Calculated properties

1. wurtzite aluminum nitride [#186], N self-interstitial paired with Ga incorporated on the Al sublattice (Nᵢ–Ga_Al), charge +1, spin 1, about Cs symmetry, nucleus: N with 4 Al at 1.84 to 1.91 Å, 3.63 Å from the atom with the most spin, mean of 2 alike: HSE06 isotropic ¹⁴N hyperfine coupling a 2.95 MHz, axial ¹⁴N hyperfine coupling b (A∥ = a + 2b) 0.82 MHz, quadrupole coupling eQVzz/h of ¹⁴N -0.50 MHz, field-gradient asymmetry η 0.60, net spin on the atom (in its Voronoi cell) 0.027 electrons, net s spin on the atom (in its PAW sphere) 0.002 electrons
2. h-BN [P63/mmc], Mg on B's site, at the measured lattice, charge 0, spin 1/2, about C1 symmetry, nucleus: N with 2 B at 1.42 to 1.43 Å and 1 Mg at 1.99 Å, with the most spin: r2SCAN on HSE06 geometries (remark: in a test radical the isotropic part was over 25% off the all-electron value) isotropic ¹⁴N hyperfine coupling a 60.1 MHz, axial ¹⁴N hyperfine coupling b (A∥ = a + 2b) 29.4 MHz
3. wurtzite GaN [P63mc], Mn on Ga's site, charge +1, spin 3/2, about Cs symmetry, nucleus: N with 1 Mn at 1.88 Å and 3 Ga at 2.00 to 2.01 Å, 1.88 Å from the atom with the most spin: PBEsol on HSE06 geometries isotropic ¹⁴N hyperfine coupling a -2.02 MHz, axial ¹⁴N hyperfine coupling b (A∥ = a + 2b) -1.33 MHz, quadrupole coupling eQVzz/h of ¹⁴N 0.85 MHz, net spin on the atom (in its Voronoi cell) 0.000 electrons